DFT results

Task: estimate the GLLB-SC result for an ultrathin sheet of Ga1 In1 S1 Se1.
Answer: mean electron effective mass 0.37 m_e

Q: What does r2SCAN give for Al1 Pt2 Sc2 (Immm)?
A: The volume is 18.2 Å³/atom.